LuTiN2 (P4/mmm), (110) surface, 6.7 Å film by PBEsol => average nearest-neighbor distance ⟨dNN⟩ 2.139 Å, film thickness (nucleus to nucleus) 4.588 Å, closest atom–atom distance 1.980 Å
orthorhombic HZO(010) (Pmmn, orthorhombic), d_slab = 5.4 Å by PBEsol => average nearest-neighbor distance ⟨dNN⟩ 2.064 Å, film thickness (nucleus to nucleus) 3.753 Å, closest atom–atom distance 2.024 Å
tetragonal BiCuOTe(100) (P4/nmm, tetragonal), d_slab = 4.0 Å by PBEsol => average nearest-neighbor distance ⟨dNN⟩ 2.259 Å, film thickness (nucleus to nucleus) 2.425 Å, closest atom–atom distance 2.102 Å
Sr2CuO2I2 (I4/mmm), sheet, 1 layer by PBE+D3(BJ) => average nearest-neighbor distance ⟨dNN⟩ 2.566 Å, out-of-plane distance between the outermost atoms 6.836 Å, lattice constant a 4.029 Å
hexagonal ReSiTi(10-10) (P-62m, hexagonal), d_slab = 19.5 Å by PBEsol => average nearest-neighbor distance ⟨dNN⟩ 2.484 Å, film thickness (nucleus to nucleus) 17.78 Å, closest atom–atom distance 2.388 Å
trigonal cesium hexafluorostannate(11-20) (P-3m1, trigonal), d_slab = 6.3 Å by PBEsol => average nearest-neighbor distance ⟨dNN⟩ 2.169 Å, film thickness (nucleus to nucleus) 5.310 Å, closest atom–atom distance 1.948 Å
rhombohedral cadmium tin arsenide(11-20) (R-3m, rhombohedral), d_slab = 4.0 Å by r2SCAN => average nearest-neighbor distance ⟨dNN⟩ 2.528 Å, film thickness (nucleus to nucleus) 3.406 Å, closest atom–atom distance 2.493 Å
orthorhombic O2SZn3(100) (Imm2, orthorhombic), d_slab = 3.5 Å by PBE => average nearest-neighbor distance ⟨dNN⟩ 1.957 Å, film thickness (nucleus to nucleus) 3.278 Å, closest atom–atom distance 1.894 Å
monoclinic HfSe2TaTe2 (Pm, monoclinic), sheet, 2 monolayers by PBE+D3(BJ) => average nearest-neighbor distance ⟨dNN⟩ 2.682 Å, out-of-plane distance between the outermost atoms 9.880 Å, average layer spacing d_avg 6.394 Å
SiS2 (P42/nmc), sheet, 4 layers by r2SCAN+D3(BJ) => average nearest-neighbor distance ⟨dNN⟩ 2.145 Å, out-of-plane distance between the outermost atoms 19.30 Å, average layer spacing d_avg 5.540 Å
monoclinic GeSnTe2(010) (Cm, monoclinic), d_slab = 8.6 Å by PBEsol => average nearest-neighbor distance ⟨dNN⟩ 2.821 Å, film thickness (nucleus to nucleus) 6.649 Å, closest atom–atom distance 2.766 Å
CoFe (Cmmm), (010) surface, 4.0 Å film by PBEsol => average nearest-neighbor distance ⟨dNN⟩ 2.356 Å, film thickness (nucleus to nucleus) 2.036 Å, closest atom–atom distance 2.297 Å
orthorhombic GeIr(010) (Pnma, orthorhombic), d_slab = 5.3 Å by r2SCAN => average nearest-neighbor distance ⟨dNN⟩ 2.427 Å, film thickness (nucleus to nucleus) 3.523 Å, closest atom–atom distance 2.411 Å
orthorhombic P2TaV(010) (Imm2, orthorhombic), d_slab = 6.6 Å by PBE => average nearest-neighbor distance ⟨dNN⟩ 2.403 Å, film thickness (nucleus to nucleus) 5.138 Å, closest atom–atom distance 2.355 Å
orthorhombic CoGeNiSi(110) (Pmm2, orthorhombic), d_slab = 4.5 Å by PBE => average nearest-neighbor distance ⟨dNN⟩ 2.323 Å, film thickness (nucleus to nucleus) 2.394 Å, closest atom–atom distance 2.237 Å
MnP-type chromium phosphide(001) (Pnma, orthorhombic), d_slab = 11.9 Å by PBE (remark: doubtful) => average nearest-neighbor distance ⟨dNN⟩ 2.307 Å, film thickness (nucleus to nucleus) 11.23 Å, closest atom–atom distance 2.300 Å
AlP, (110) film, about 10 Å thick, with Sb for the outermost P by PBEsol => average nearest-neighbor distance ⟨dNN⟩ 2.389 Å, out-of-plane distance between the outermost atoms 8.960 Å, nearest-neighbour separation between a substitutional atom and the host film 2.572 Å
orthorhombic chromium tantalate(010) (Cmmm, orthorhombic), d_slab = 6.6 Å by PBEsol => average nearest-neighbor distance ⟨dNN⟩ 1.917 Å, film thickness (nucleus to nucleus) 5.932 Å, closest atom–atom distance 1.866 Å
rock-salt silver chloride(001) (Fm-3m, cubic), d_slab = 14.0 Å by PBE => average nearest-neighbor distance ⟨dNN⟩ 2.781 Å, film thickness (nucleus to nucleus) 11.36 Å, closest atom–atom distance 2.747 Å
monoclinic AgS(010) (C2/c, monoclinic), d_slab = 4.2 Å by PBEsol => average nearest-neighbor distance ⟨dNN⟩ 2.461 Å, film thickness (nucleus to nucleus) 2.615 Å, closest atom–atom distance 2.443 Å
orthorhombic CsPbBr3 (Pnma), (010) surface, 9.1 Å film by PBEsol => average nearest-neighbor distance ⟨dNN⟩ 2.959 Å, film thickness (nucleus to nucleus) 7.077 Å, closest atom–atom distance 2.762 Å
rhombohedral AgAu(11-20) (R-3m, rhombohedral), d_slab = 5.7 Å by PBEsol => average nearest-neighbor distance ⟨dNN⟩ 2.750 Å, film thickness (nucleus to nucleus) 4.219 Å, closest atom–atom distance 2.731 Å
α-SnO (P4/nmm), sheet, 2 layers by PBE+D3(BJ) => average nearest-neighbor distance ⟨dNN⟩ 2.246 Å, out-of-plane distance between the outermost atoms 7.176 Å, average layer spacing d_avg 4.822 Å
monoclinic MoSi4W(100) (C2/m, monoclinic), d_slab = 3.9 Å by LDA => average nearest-neighbor distance ⟨dNN⟩ 2.475 Å, film thickness (nucleus to nucleus) 2.434 Å, closest atom–atom distance 2.434 Å